DFT results

LiWF6 (lithium tungsten fluoride) (space group P-1, no. 2) by r2SCAN+U → effective density of states in the valence band at room temperature 5.6e+20 cm⁻³
CuFe(PO4)2 (space group R3, no. 146) by r2SCAN+U → effective density of states in the valence band at room temperature 3.3e+20 cm⁻³, energy offset ΔE to the next same-spin valence band 0.01 eV, energy distance to the opposite-spin VBM 0.01 eV